Simulation summary

| formula | space group | case | functional | result |
|---|---|---|---|---|
| ScGaAl$_{2}$N$_{4}$ | Pm | +3.6% shear strain between [001] and [010] | PBE | energy relative to the unstrained cell 3.498 meV/atom; shear stress 2.621 GPa |
| Ba$_{2}$RuTaO$_{6}$ | Fm-3m | +3% uniaxial strain along [001] | PET-OMat-S (machine-learned potential) | energy relative to the unstrained cell 7.182 meV/atom; uniaxial stress, positive in tension 5.495 GPa |
| klockmannite CuSe | P63/mmc | +1.6% biaxial strain in the (0001) plane | PET-OMat-S (machine-learned potential) | energy relative to the unstrained cell 5.750 meV/atom; mean in-plane stress, positive in tension 2.727 GPa |
| Ti$_{4}$CN | I-4m2 | +1% biaxial strain in the (001) plane, other dimensions held | GFN1-xTB (tight binding) | energy relative to the unstrained cell 3.882 meV/atom; mean in-plane stress, positive in tension 4.452 GPa |
| WS$_{2}$ | P6$_{3}$/mmc | -2% biaxial strain in the (0001) plane | LDA | energy relative to the unstrained cell 14.15 meV/atom; mean in-plane stress, positive in tension -6.783 GPa |
| SrCa3Hg2Sn2 | P-4m2 | -1.5% uniaxial strain along [001] | PET-MAD-S 1.6 (machine-learned potential) | energy relative to the unstrained cell 1.711 meV/atom; uniaxial stress, positive in tension -1.256 GPa |
| K$_{2}$Li$_{8}$TaNbO$_{10}$ | P1 | +1.6% biaxial strain in the (010) plane, other dimensions held | SevenNet-0 (machine-learned potential) | energy relative to the unstrained cell 3.080 meV/atom; mean in-plane stress, positive in tension 2.602 GPa |
| InGa$_{2}$AlO$_{6}$ | R3 | +1.5% uniaxial strain along [1-100] | MACE-MPA-0 (machine-learned potential) | energy relative to the unstrained cell 1.684 meV/atom; uniaxial stress, positive in tension 3.429 GPa |